compound; symmetry; case; functional; remark; result
amorphous HfO2 on amorphous InGaZnO4; -; "O atom (bonded to 1 Sn at 2.07 Å and 3 In at 2.11 to 2.35 Å; bonded to the added Sn; 3.3 Å into the amorphous InGaZnO4 from the interface) at Sn on Ga's site (charge +1; 3.3 Å into the amorphous InGaZnO4 from the interface) in a stack"; HSE06 ΔSCF; "atoms' shifts narrowly missed their lab check; one small model of the interface; includes a wider rearrangement of the stack"; O 1s core-level shift with respect to the mean binding energy in the interior of a-InGaZnO₄ without the defect 0.40 eV
amorphous HfO2 on amorphous In3GaZn2O8; -; "O atom (bonded to 3 In at 2.17 to 2.42 Å and 1 Hf at 2.21 Å; 5.0 Å from the defect's centre; 1.1 Å into the amorphous In3GaZn2O8 from the interface) at an O vacancy (charge 0; 0.1 Å into the amorphous HfO2 from the interface) in a stack"; PBEsol ΔSCF on HSE06 geometries; "atoms' shifts narrowly missed their lab check; one small model of the interface"; "ΔBE (O 1s, same atom, with defect minus without) 0.04 eV; ΔEB^initial(O 1s) vs. the same atom without the defect 0.05 eV; final-state contribution to the O 1s core-level shift relative to the same atom without the defect -0.01 eV"
In-Ga-Zn oxide (amorphous, 1:3:6 metal atomic ratio); -; "O atom (neighbours Ga at 1.80 Å (which has 4 O), Zn at 1.90 Å (4 O), Zn at 1.97 Å (5 O); 3.32 Å from the defect) at an O vacancy holding one H (charge +1; as H on metal; the missing O was bonded to 1 Ga and 3 Zn; nearest metals Zn at 1.6 Å, Ga at 2.3 Å, Zn at 2.5 Å, Ga at 3.0 Å and Zn at 3.2 Å)"; HSE06 ΔSCF on r2SCAN geometries; "not checked against measurements; a learned potential made the glass; without the cell's charged background, about 0.2 eV higher per unit of positive charge"; O 1s core-level binding energy shift relative to the O average in the defect-free film -0.08 eV
amorphous In-Ga oxide (In:Ga = 1:5); -; "O atom (of a hydroxyl; neighbours Ga at 1.94 Å (which has 5 O), Ga at 2.02 Å (5 O); H at 0.974 Å; 0.97 Å from the defect) at interstitial H (charge +1; as a hydroxyl; nearest metals Ga at 2.4 Å, Ga at 2.5 Å, Ga at 2.9 Å, In at 3.0 Å and Ga at 3.1 Å)"; r2SCAN ΔSCF; "a learned potential made the glass; includes a lasting rearrangement of the glass; without the cell's charged background, about 0.2 eV higher per unit of positive charge"; O 1s core-level binding energy shift relative to the O average in the defect-free film 1.20 eV
wurtzite AlN; No. 186; Ca_Al-O_N, charge 0, atom: O with 3 Al at 1.86 to 1.88 Å and 1 Ca at 2.21 Å, part of the defect; PBEsol ΔSCF on r2SCAN geometries; such values missed their lab check; O 1s BE shift referenced to the oxygen-on-nitrogen defect with charge +1 -1.02 eV
amorphous In-Ga-Zn oxide (In:Ga:Zn = 5:1:6); -; "O atom (of a hydroxyl; neighbours Zn at 2.07 Å (which has 4 O), In at 2.22 Å (6 O), In at 2.35 Å (6 O); H at 1.016 Å; 1.02 Å from the defect) at interstitial H (charge -1; as a hydroxyl; nearest metals Zn at 2.2 Å, Zn at 2.4 Å, In at 2.5 Å, Zn at 2.7 Å and In at 2.7 Å)"; HSE06 ΔSCF on r2SCAN geometries; "a learned potential made the glass; it may ionize in a larger cell; metals trap two of the electrons, and in HSE06 such forms are almost never as stable as charge +1; without the cell's charged background, about 0.2 eV higher per unit of positive charge"; O 1s core-level binding energy shift relative to the O average in the defect-free film 1.11 eV
a-Ga-Zn-O (cation ratio Ga:Zn = 5:1); -; "O atom (of a hydroxyl; neighbours Ga at 1.84 Å (which has 4 O), Zn at 2.08 Å (4 O); H at 0.981 Å; 0.98 Å from the defect) at interstitial H (charge +1; as a hydroxyl; nearest metals Ga at 2.4 Å, Zn at 2.5 Å, Ga at 3.0 Å, Ga at 3.1 Å and Ga at 3.2 Å)"; r2SCAN ΔSCF; "a learned potential made the glass; without the cell's charged background, about 0.2 eV higher per unit of positive charge"; O 1s core-level binding energy shift relative to the O average in the defect-free film 1.66 eV
In-Ga-Zn oxide (amorphous, 5:1:3 metal atomic ratio); -; O atom (neighbours Ga at 1.90 Å (which has 4 O), Zn at 1.91 Å (4 O), In at 2.13 Å (6 O), Ga at 2.25 Å (5 O)), non-defective cell, melt-quench realization 6; r2SCAN ΔSCF; "not checked against measurements; a learned potential made the glass"; O 1s core-level binding energy shift relative to the O average in the defect-free film 0.02 eV
amorphous Al₂O₃ with 7.2 OH groups/nm²; -; O atom (bonded to C and Hf, and to Al of the surface) of intact adsorbed Hf(OEt)4, areal coverage of 0.45 per square nanometer; HSE06 ΔSCF on r2SCAN+rVV10 geometries; "not checked against measurements; one small patch, and a learned potential made the glass; the surface is metastable, as it has a lower form; a bond of the surface opens"; core-level O 1s binding-energy shift (relative to O bonded to C and Hf in gaseous Hf(OEt)4, a mean over 4 such atoms) -0.43 eV
In-Ga-Zn oxide (amorphous, 1:1:2 metal atomic ratio); -; "O atom (of a hydroxyl; neighbours Zn at 1.94 Å (which has 4 O), Zn at 2.07 Å (4 O), In at 2.30 Å (6 O); H at 0.985 Å; 0.99 Å from the defect) at an O vacancy holding two H (charge +2; as one H on metal and a hydroxyl; the missing O was bonded to 2 In and 2 Zn; nearest metals Zn at 1.9 Å, In at 2.2 Å, In at 2.5 Å, Zn at 2.6 Å and Ga at 3.3 Å)"; r2SCAN ΔSCF; "a learned potential made the glass; without the cell's charged background, about 0.2 eV higher per unit of positive charge"; O 1s core-level binding energy shift relative to the O average in the defect-free film 1.70 eV
Ge(100)-(2×1) with two H atoms per dimer, one at each end; -; "O atom (in HO3Ru; bonded to Ru) of reacted RuO4 (split into GeHO3Ru (with GeH from the slab, on Ge) and O (on Ge)), areal coverage of 0.78 per square nanometer"; PBEsol ΔSCF on r2SCAN+rVV10 geometries; "not checked against measurements; other products may be lower; less sure, as electrons probably drifted into a level that the hole pulls down"; O 1s core-electron binding energy shift (ΔCEBE) relative to O bound to Ru in an isolated RuO₄ molecule -4.17 eV
amorphous Al₂O₃ film on amorphous In₃GaZn₂O₈; -; "O atom (bonded to 1 H at 0.97 Å and 3 Al at 1.91 to 1.99 Å; bonded to the added H; 4.6 Å into the amorphous Al2O3 from the interface) at interstitial H (charge +1; 3.6 Å into the amorphous Al2O3 from the interface) in a stack"; r2SCAN ΔSCF on HSE06 geometries; "atoms' shifts narrowly missed their lab check; one small model of the interface; includes a wider rearrangement of the stack"; O 1s core-level shift with respect to the mean binding energy in the interior of a-Al₂O₃ without the defect 2.31 eV
Si(110)/SiO₂/HfO₂ stack; -; "O atom (bonded to 1 H at 0.98 Å and 2 Si at 1.73 to 1.86 Å; bonded to the added H; 0.8 Å into the amorphous SiO2 from the Si/SiO2 interface at the channel's lower face) at interstitial H (charge +1; 1.5 Å into the amorphous SiO2 from the Si/SiO2 interface at the channel's lower face) in a stack"; HSE06 ΔSCF; "atoms' shifts narrowly missed their lab check; one small model of the interface"; O 1s binding energy shift with respect to the average peak position within the amorphous SiO₂ on top of the channel without the defect 2.41 eV
amorphous HfO2 on amorphous Al2O3; -; "O atom (bonded to 4 Al at 1.81 to 2.04 Å; 4.4 Å from the defect's centre; 4.1 Å into the amorphous Al2O3 from the interface) at an O vacancy (charge +2; 3.1 Å into the amorphous Al2O3 from the interface) in a stack"; PBEsol ΔSCF on HSE06 geometries; "atoms' shifts narrowly missed their lab check; one small model of the interface; atoms move off their sites; the defect has rebonded away from its first site"; "O 1s core-level shift with respect to the mean binding energy in the interior of a-Al₂O₃ without the defect 1.46 eV; initial-state part of ΔEB(O 1s) w.r.t. the mean EB of interior sites in amorphous Al₂O₃ with the defect absent 1.43 eV; final-state contribution to the O 1s core-level shift relative to the mean line inside defect-free amorphous Al₂O₃ 0.03 eV"
rutile TiO₂; No. 136; Ga_Ti-Ga_Ti, charge -2, atom: O with 1 Ti at 1.85 Å and 2 Ga at 1.95 Å, 2.0 Å from the defect; r2SCAN ΔSCF; such values missed their lab check; "O 1s core-level binding energy shift from the defect-free crystal 0.01 eV; initial-state component of the oxygen 1s XPS chemical shift, referenced to the defect-free host -0.22 eV; screening contribution to the O 1s binding-energy shift with respect to the pristine crystal 0.23 eV"
Al₂O₃ on the As-terminated In₀.₅Ga₀.₅As(001) surface; -; "added O atom (bonded to 1 H at 0.96 Å and 2 Al at 1.84 to 2.05 Å; 0.7 Å into the amorphous Al2O3 from the interface) at an As dangling bond (backed by one Al, one Ga and one In) with added OH (charge -1; spin moment 1 μB; 0.1 Å into the In0.5Ga0.5As from the interface) in a stack"; r2SCAN ΔSCF on HSE06 geometries; "atoms' shifts narrowly missed their lab check; one small model of the interface; the alloy is an ordered stand-in; the mean of any spin-split line; the passivant doesn't stay bonded at the defect; the defect has rebonded away from its first site"; O 1s core-level shift with respect to the mean binding energy in the interior of a-Al₂O₃ without the defect -0.39 eV